Calculated properties

P at the Σ5 (310)[001] symmetric tilt grain boundary in fcc Rh, one solute atom per 0.91 nm²; r²SCAN (remark: this method missed its lab check); segregation energy from a substitutional site in bulk Rh (negative if bound) (most stable site) -1.80 eV